{"formula": "reaction HCOOH* → HCO* + OH* on Ru(0001) precovered with 1.3 dmbd per nm²", "case": "1.59 nm² cell, dmbd: 2,3-dimethylbutadiene", "xc": "r²SCAN+rVV10//rev-vdW-DF2", "remark": "the same calculation in rev-vdW-DF2 missed its lab check on clean surfaces' barriers", "transition-state energy relative to the adsorbed reactant [eV]": 0.13}
{"formula": "*C₂H₂ → *CHC + *H over Rh(100)", "xc": "r²SCAN+rVV10//rev-vdW-DF2", "remark": "the same calculation in rev-vdW-DF2 missed its lab check", "transition-state energy relative to the adsorbed reactant [eV]": 0.75, "apparent activation energy relative to the gas-phase reactant [eV]": -2.91}
{"formula": "bond-breaking step BH₃* → BH₂* + H* on oxygen-precovered molybdenum (110), 10.7 O nm⁻²", "case": "in-plane cell area 1.12 nm²", "xc": "optB88-vdW//rev-vdW-DF2", "remark": "the same calculation in rev-vdW-DF2 missed its lab check on clean surfaces' barriers; the layer rearranges into a higher form than its reference, and a lower one may exist; the layer has a lower arrangement that the search missed", "transition-state energy relative to the adsorbed reactant [eV]": 0.17}